Q: What does HSE06 on r²SCAN+rVV10 geometries give for a free-standing (110) film of 6 cation layers cut from tetragonal (P42/nmc) ZrO2 (indexed on a 3.6 × 3.6 × 5.2 Å cell, with 3 H2O taken up on each face per 26 Å² cell) (remark: not checked against measurements; some molecules are loosely bound and turn easily; sensitive to the arrangement of H)?
A: The magnitude of the vacuum-level offset between the two faces is 0.00 eV and the IE shift vs. bare film (from bulk Ev, avg. of both faces) is -1.92 eV.